DFT results

formula; system; functional; remark; E_vac − E_VBM(bulk) averaged over both surfaces [eV]
a free-standing (110) film of 6 cation layers cut from tetragonal (P42/nmc) HfO2; indexed on a 3.6 × 3.6 × 5.2 Å cell, with 2 H2O taken up on each face per 26 Å² cell; one-shot HSE06 on r2SCAN+rVV10 orbitals and geometries; "this method missed its lab check; it may have no barrier to the lower form; sensitive to the arrangement of H; only metastable; the k-mesh can miss a band edge"; 6.66
T-phase (P42/nmc) ZrO2 (110) film with 6 layers of metal ions and vacuum on both sides; 3.6 x 3.6 x 5.2 Å reference cell for hkl, uncovered surfaces; r2SCAN+rVV10; "the same calculation in HSE06 missed its lab check; it may have no barrier to the lower form; only metastable; the k-mesh can miss a band edge"; 8.09